Task: estimate the DFT (PBEsol) result for Br_{Te} in Hf6NiTe2 (P31m) (1 of 6 replaced).
Answer: DOS near E_F (about ±0.4 eV) 0.682 states/eV per atom